Calculated properties

formula  case  method  result
AlN with dual cation substitution by Mg (8.33%) and Zr (8.33%) in the layered-hexagonal (h-BN-type) phase, layers held planar  film constrained in plane to the (0001) net of the wurtzite phase, equibiaxial strain +3%, alloy modeled by one Al40Mg4Zr4N48 SQS  r2SCAN+rVV10  mean Bader net atomic charge on aluminum 2.52 e; mean Bader net atomic charge on magnesium 1.70 e; mean Bader net atomic charge on zirconium 2.30 e; mean Bader net atomic charge on nitrogen -2.44 e
planar-constrained hexagonal h-Al0.75Sc0.25N doped with Si on 6.25% of cation sites and charge-balanced by 2.08% cation vacancies  film constrained in plane to the (0001) net of the wurtzite phase, equibiaxial strain 0%, alloy modeled by one Al32Sc12Si3N48 SQS  r2SCAN+rVV10  mean Bader net atomic charge on aluminum 2.52 e; mean Bader net atomic charge on scandium 1.86 e; mean Bader net atomic charge on silicon 3.15 e; mean Bader net atomic charge on nitrogen -2.34 e